Calculated properties

Crystal & Case & Theory & Remark & Calculated gap of the cell at Γ (at the transition state) [eV] & Calculated gap of the cell at Γ (in the product) [eV] \\
\hline
Zr$_2$Al$_2$O$_7$ (amorphous) & reaction Zr-O + H2 → Zr-H + H-O of one molecule with one Zr-O bond, at one 2.16 Å bond picked as typical, with the attacked Zr bonded to 6 O, and the leaving O to 1 Al and 2 Zr at angles of 117° and 125° to the bond & PBE0-D3(BJ) on r2SCAN+rVV10 geometries & a learned potential made the glass; the attacked bond doesn't fully break & 5.71 & 5.96 \\